Calculated properties

Within MACE-MPA-0 (machine-learned potential), Y2ScAlO6 (R-3) is found to have a volume of 11.7 Å^3/atom.

a (010)-oriented ScHf2NiCu2Al3 surface (Amm2) (22.3 Å thick) was studied in MACE-MPA-0 (machine-learned potential), where its surface formation energy equals 2.00 J/m2.

Sb3TeSe (P2/m) was studied in DFT-r2SCAN, where its average distance from Te to its 6 nearest neighbors equals 3.238 Å and its average distance from Se to its 6 nearest neighbors equals 3.232 Å.

Within DFT-HSE06, Zn(Ag) in a sheet of Ag2TcBr6 (substitution level 1/8) (remark: doubtful: the cells may differ in a second way, such as a distortion that only some of them made, so their differences needn't come from the stated change) is found to have an energy of substitution of -2.21 eV.

A two-dimensional (2D) nanosheet of Zr3S5Te (P31m) (number of layers: 2) was studied in PET-MAD-S 1.6+D3(BJ) (machine-learned potential), where its cleavage energy Ecl equals 0.35 J/m2.

Within DFT (LDA), a (100)-oriented NaLiTe surface (Pnma) (11.4 Å thick) (remark: doubtful: it includes the strain energy of another functional's geometry) is found to have a surface formation energy of 0.61 J/m2.

Co substituting for Mn in VMnGaC (P-3m1) (1 in 8) was studied in DFT-r2SCAN, where its DOS within ~0.4 eV of EF equals 0.441 states/eV per atom, its spin polarization near EF equals -25.46 %, its net magnetic moment of the simulation cell (spin only) equals 16.42 μ_B and its maximum site-projected spin moment equals 2.532 μ_B.

Within DFT-r2SCAN, Mo(Zn) (site 2 of 4) in 8H-zinc monosulfide (substitution level 1/24) is found to have a lattice constant a of 3.814 Å, a cell parameter along the c axis of 24.95 Å, a ⟨d⟩ from the doped site to its 4 NNs of 2.347 Å and a lattice volume change on a per-atom basis of 0.357 %.

Within r2SCAN+rVV10, a (110)-oriented TiMnPtAl surface (F-43m) (4.2 Å thick) (remark: doubtful) is found to have a calculated energy band gap of 0.00 eV.

tungsten dinitride (Fm-3m) was studied in WC, where its DOS within ~0.4 eV of EF equals 0.678 states/eV per atom.

Within DFT-r2SCAN, Ga(Hf) in NaCl-type hafnium(IV) carbide (substitution level 1/16) is found to have an energy of substitution of 5.99 eV.

Within DFT-HSE06, a (100)-oriented YTaGe surface (P4/nmm) (6.0 Å thick) is found to have a calculated energy band gap of 0.00 eV.

a (10-10)-oriented CrPdP surface (P-62m) (16.4 Å thick) was studied in HISS, where its DOS within ~0.2 eV of EF equals 0.180 states/eV per atom, its spin polarization near EF equals 9.18 % and its maximum site-projected spin moment equals 3.722 μ_B.

Ga4Se3S (Cm) was studied in HSE06+D3(BJ), where its calculated energy band gap equals 2.01 eV.

Within DFT-HSE06, Ca2Ag (P-62m) is found to have a DOS within ~0.4 eV of EF of 0.499 states/eV per atom.

Within DFT-PBEsol, RhZnSb (F-43m) is found to have a lowest ω_opt(Γ) (< 0 if imaginary) of 147.2 cm⁻¹.